Simulation summary

Q: What does PBE+D3(BJ) give for AlGa₂N₃ [#36]?
A: The energy of mixing from AlN and GaN in the P63mc structure is 1.083 meV/atom.